Computed values

- SiSn in P3m1, neutral Si vacancy (site 1 of 4), 32-atom cell: hybrid DFT (HSE06) calculated ε(lowest unoccupied) − ε(highest occupied) 0.000 eV
- Mg3STe2 in Imm2, no. 44: DFT (PBEsol) (remark: doubtful: it relaxed to a cell whose proportions differ from the given one's by over 8%) volume per atom 29.3 Å³ per atom